Computed values

The (11-20) surface of AgCu4Al3 (space group P3m1) (6.8 Å film) was studied in HISS, where its N(E) within ~0.2 eV of E_F equals 0.233 states/eV per atom.
Ag7Cu(100) surface (space group No. 65) (7.8 Å thick) was studied in DFT-PBEsol, where its N(E) within ~0.2 eV of E_F equals 0.272 states/eV per atom.
Within HSEsol, Pt5In (space group No. 12) is found to have a N(E) within ~0.2 eV of E_F of 0.691 states/eV per atom.
A (10-11)-oriented surface of AlB2 (aluminum diboride) (space group No. 191) (14.2 Å thick) was studied in r²SCAN+D3(BJ)-ATM, where its N(E) within ~0.2 eV of E_F equals 0.078 states/eV per atom.
Within DFT-r2SCAN, half-Heusler YbPtSb(110) surface (9.2 Å thick) (remark: doubtful) is found to have a N(E) within ~0.2 eV of E_F of 4.772 states/eV per atom.
A (101) film of WRh3Al2 (about 11 Å thick ({301} on the underlying tetragonal axes), with Co for the outermost Al) was studied in DFT-HSE06, where its N(E) within ~0.2 eV of E_F equals 0.317 states/eV per atom, its spin polarization near E_F equals 6.07 % and its largest atomic spin magnetic moment equals 2.558 μ_B.
The (001) surface of TiAl2 (space group I41/amd) (18.1 Å film) was studied in DFT-r2SCAN, where its N(E) within ~0.2 eV of E_F equals 0.408 states/eV per atom.
TiV2Si6(001) surface (space group No. 21) (12.8 Å thick) was studied in DFT-r2SCAN, where its N(E) within ~0.2 eV of E_F equals 0.549 states/eV per atom.
Within HISS, Sr2Ni4GeSi (space group No. 164) is found to have a N(E) within ~0.2 eV of E_F of 0.428 states/eV per atom.
MgPd2Zn(110) surface (space group No. 123) (8.3 Å thick) was studied in DFT-PBEsol (remark: doubtful), where its N(E) within ~0.2 eV of E_F equals 0.353 states/eV per atom.
The (101) surface of La3W2N6 (space group I4/mmm) (7.8 Å film) was studied in DFT-PBEsol, where its N(E) within ~0.2 eV of E_F equals 0.278 states/eV per atom.
HfRhAs (space group No. 189) was studied in DFT-HSE06, where its N(E) within ~0.2 eV of E_F equals 0.275 states/eV per atom.
SrCo2Ga5(100) surface (space group No. 71) (5.9 Å thick) was studied in DFT-r2SCAN, where its N(E) within ~0.2 eV of E_F equals 0.530 states/eV per atom.
Within v2-sregTM, a (10-10) film of RhIn2 (roughly 13 Å in thickness, outermost In sites occupied by Al) is found to have a N(E) within ~0.2 eV of E_F of 0.425 states/eV per atom.
Within DFT-r2SCAN, Ti2Pt3Zn2(0001) surface (space group No. 166) (19.9 Å thick) is found to have a N(E) within ~0.2 eV of E_F of 0.423 states/eV per atom.
Y5AgIn4(101) surface (space group No. 123) (10.5 Å thick) was studied in DFT-HSE06, where its N(E) within ~0.2 eV of E_F equals 0.641 states/eV per atom.